DFT results

HSE06 gives tetragonal Zn2SnS4 (I-42m) a volume of 23 Å³/atom.